Simulation summary

We ran HISS on the (110) facet of SrV3O8 (#12) (9.3 Å film) and found that its largest single-site spin moment (m_max) is 0.687 Bohr magnetons.